Cs4SnPb3I12 [Pm, monoclinic] | PBE0 | calculated band-gap energy: 3.6 eV
La4N3H2F [P2/m, monoclinic] | PBE (remark: doubtful: it includes the strain energy of another functional's geometry) | ΔE_mix vs. P2/m La4N3F3 and P2/m La4N3H3: -2.672 meV/atom
RuIrPtNiAl4 [Pmmm], Au substituting for Pt, 1 in 4 | PBE (remark: doubtful: it includes the strain energy of another functional's geometry) | substitution energy E_sub: 1.6 eV
TiBi2AlO6 [R-3, rhombohedral], (11-20) surface plane, 5.5-Å-thick slab | LDA | ionization potential (IP): 3.9 eV
Mo3Se5Te [Cm], sheet, 1 layer | HSE06@PBE (remark: doubtful) | ionization potential (IP): 5.2 eV
CoNiAl2 [P2_1, monoclinic], (100) surface plane, 4.6-Å-thick slab | MEAM (force field) | surface energy: 1.5 J/m^2
Ta3WSi2 [C2] | PBE | lattice parameter along the a axis: 7.956 angstrom | length of lattice vector b: 6.128 angstrom | cell length c: 7.947 angstrom | angle β between the conventional lattice vectors a and c: 100.9 °
HfZr4TiN6 [Cm, monoclinic] | PBE | formation energy per atom: -1.6 eV/atom
Cd3Zn3Se2Te4 [P3m1, trigonal] | HSE06@PBE | calculated maximum bandgap in the neighbourhood of the Fermi energy: 0.996 eV | calculated energy gap between occupied and unoccupied states: 0.996 eV
ordered Ga0.75Al0.25As [Pm, monoclinic], neutral V(Al) center (site 2 of 2), vs. pure elements, 32 atoms/cell | PET-MAD-S 1.6 (machine-learned potential) | defect formation enthalpy ΔH_f: 3.9 eV
TiTaSi4 [F222] | PBEsol | N(E) within ~0.4 eV of E_F: 0.283 states/eV per atom
MnCoPtNi [Pmm2, orthorhombic] | PBEsol | lattice parameter along the a axis: 2.645 angstrom | length of lattice vector b: 3.580 angstrom | cell length c: 5.184 angstrom | volumetric mass density: 12.44 g cm⁻³ | average nearest-neighbor distance ⟨d_NN⟩: 2.473 angstrom | smallest interatomic separation: 2.424 angstrom
germanium (Ge), neutral V(Ge) center, supercell of 32 atoms | r2SCAN+rVV10 (remark: doubtful: the moment doesn't fit the electron count, so bands are partly filled on this k-mesh) | net magnetic moment of the simulation cell (spin only): 0.667 Bohr magnetons | maximum site-projected spin moment: 0.041 Bohr magnetons
SnGeBi4Te8 [C2/m, monoclinic], two-dimensional crystal, 1-layer | rVV10 | ionization potential (IP): 5.2 eV
VSn2S2Se4 [C2/m, monoclinic], two-dimensional crystal, 2-layer-thick film | PBEsol (remark: doubtful: the cells may differ in a second way, such as a distortion that only some of them made, so their differences needn't come from the stated change) | N(E) within ~0.2 eV of E_F: 0.433 states/eV per atom | spin polarisation in the vicinity of the Fermi level: 60.24 % | maximum site-projected spin moment: 1.159 Bohr magnetons
corundum-type lutetium(III) sulfide, (0001) surface plane, 9.0-Å-thick slab | r²SCAN | electron affinity χ: 4.5 eV